TmNiGa4 [Cmcm], (112) surface
functional: r2SCAN
adsorption energy of the undissociated H2S molecule with the r²SCAN meta-GGA: -0.85 eV